{"compound": "monoclinic Hg2ScIn3Sn2S12", "space_group": "C2/m, monoclinic", "method": "r2SCAN+rVV10", "bulk modulus B [GPa]": 59}
{"compound": "orthorhombic manganese uranate (MnUO4)", "space_group": "Cmmm, orthorhombic", "method": "r2SCAN+U", "bulk modulus B [GPa]": 137}